At the r2SCAN level, ordered Ta0.75Nb0.25W (Pmmm, #47) shows a mean distance from Nb to its 8 nearest neighbours of 2.820 Å.